Calculated properties

With r2SCAN+rVV10, we obtain for one Cl atom on free-standing graphene with a six-carbon vacancy (one hexagon) functionalized with 6 H atoms, one per rim carbon (remark: barely checked against measurements) a ΔE_trap at the deepest site (relative to a pristine-sheet adatom, negative if trapped) of -0.78 eV.
Calculations on HfO₂ + 6.25 at.% Y + 6.25 at.% P (cation basis), orthorhombic Pbca, antipolar (0 GPa, Hf₂₈Y₂P₂O₆₄ quasirandom supercell, single configuration) with HSE06 on r2SCAN+rVV10 geometries (remark: not checked against measurements) yield a calculated bandgap (counting any defect levels) of 5.5 eV.
Calculations on a K_Zr center in HZO in P2₁ (chemically ordered alloy) with DD-RSH-CAM yield a nearest-neighbor K-O distance (charge state +1) of 2.35 Å, a displacement of K from the lattice site in charge state +1 of 0.37 Å, a nearest-neighbor K-O distance (charge state -1) of 2.36 Å, a displacement of K from the lattice site in charge state -1 of 0.38 Å, a nearest-neighbor K-O distance (charge state -2) of 2.31 Å and a displacement of K from the lattice site in charge state -2 of 0.15 Å.
With r2SCAN with semicore states, we obtain for a Zn atom (bonded to 4 O at 1.87 to 2.10 Å) in gallium zinc oxide (amorphous, 2 Ga per 1 Zn) (quenched, defect-free, sample ID 7) (remark: such values missed their lab check; a learned potential made the glass) a ⁶⁷Zn NMR quadrupolar coupling parameter C_Q of -25.1 MHz.
With RPBE, we obtain for P on the Mo site at the metastable configuration of the tetragonal MoSi₂(110)/α-quartz SiO₂(0001) coincidence interface, quartz O-terminated (one impurity atom per 1.59 nm², near-coincidence match of 9:7 surface cells, in-plane rotation 19°, misfit accommodated by straining SiO₂ 4.4% and 4%) (remark: not checked against measurements; an idealized interface, with no sites tried inside the SiO2; the partner has distorted; the clean interface may be only metastable) a lowest segregation energy, referenced to a substitutional site in bulk MoSi₂ (negative values favour segregation) of -6.43 eV.
With HSE06, we obtain for a Nb_Si center in 4H-silicon carbide (most stable configuration of each charge state) (remark: not checked against measurements) a change in defect formation energy at -1.5% volumetric strain under hydrostatic deformation, charge state -1, Fermi level at the VBM of 210 meV, a change in defect formation energy at +1.5% volumetric strain under hydrostatic deformation, charge state -1, Fermi level at the VBM of -206 meV, a formation enthalpy change of the defect in charge state -1 with -2% equibiaxial strain in the (001) plane, Fermi energy at the valence-band edge of 598 meV, a formation enthalpy change of the defect in charge state -1 with +2% equibiaxial strain in the (001) plane, Fermi energy at the valence-band edge of -758 meV, a change in defect formation energy at -1% strain under uniaxial stress along [100] for charge state -1, most favorable orientation, Fermi level at the VBM of 62 meV and a change in defect formation energy at +1% strain under uniaxial stress along [100] for charge state -1, most favorable orientation, Fermi level at the VBM of -173 meV.
Calculations on Li/Ti co-doped zinc-blende GaN (4.17% Li and 8.33% Ti, as fractions of cation sites) (0 GPa, Ga₄₂Ti₄Li₂N₄₈ quasirandom supercell, single configuration) with r2SCAN+rVV10 yield a mean Bader charge on Ga atoms of 1.65 e, a mean Bader charge on Li atoms of 0.87 e, a mean Bader charge on Ti atoms of 2.03 e and a mean Bader charge on N atoms of -1.65 e.
With RPBE//rev-vdW-DF2, we obtain for N2 adsorbed on Ru(0001) precovered with 1.9 chd per nm² (1.59 nm² cell, chd: 1,3-cyclohexadiene) (remark: the same calculation in rev-vdW-DF2 missed its lab check on clean surfaces) an adsorption energy E_ads (negative = bound) of -0.19 eV.
With r2SCAN+rVV10, we obtain for Hf₀.₅Zr₀.₅O₂, polar orthorhombic phase (Pca21) (biaxially strained (0%) (101) film, single Hf₁₆Zr₁₆O₆₄ SQS, coherent polarization reversal by exchange of the polar and nonpolar spacer layers) (remark: this method missed its lab check; another path to the same state is lower; real films switch at far lower fields) an intrinsic coercive field from the maximum slope of the switching path, forward of 15.2 MV/cm and a theoretical intrinsic coercivity from the steepest slope of the polarization-reversal path, backward of 14.8 MV/cm.
Calculations on an O vacancy with added H near the interface of Al2O3 on GaN(0001) (4.8 Å into the amorphous Al2O3 from interface 1, the Ga face, (0001), of GaN against Al2O3) with HSE06 (remark: one site in one model; includes a wider rearrangement of the stack; the defect moves or rebonds away from this site; a lower structure may be missing; the passivant doesn't stay bonded at the defect; not checked against measurements) yield a passivation energy referenced to molecular H₂ (negative = exothermic, E_F at mid-gap of GaN) of 0.21 eV.
Calculations on Si on Hf's site next to Ti on Hf's site in monoclinic HfO2 in P21/c (charge -1, spin 1/2, about C1 symmetry, nucleus: O with 1 Si at 1.65 Å, 1 Ti at 2.02 Å and 1 Hf at 2.08 Å, 2.02 Å from the atom with the most spin) with HSE06 yield a ¹⁷O HFC principal value A_ii (lowest in magnitude) of 0.36 MHz, a ¹⁷O A-tensor eigenvalue of intermediate magnitude of 3.68 MHz, a ¹⁷O A-tensor eigenvalue of largest magnitude of 4.08 MHz and a core correction A_1c to the ¹⁷O Fermi-contact hyperfine coupling of -0.34 MHz.
With harmonic transition-state theory on optB88-vdW//rev-vdW-DF2, we obtain for the decomposition of Si₃H₈* to SiH₃SiHSiH₃* + H* over silicon-terminated Mo₃Si(110) with preadsorbed bromine (7.4 atoms/nm²) (simulation cell of 1.35 nm² in the surface plane) (remark: the same calculation in rev-vdW-DF2 missed its lab check on clean surfaces' barriers; it may split as it lands; the saddle has no imaginary mode on a rigid slab) a log₁₀ of the forward rate constant k_f (s⁻¹) at 200 °C of -3.4, a log₁₀ of the forward rate constant k_f (s⁻¹) at 300 °C of -1.1 and a log₁₀ of the forward rate constant k_f (s⁻¹) at 400 °C of 0.5.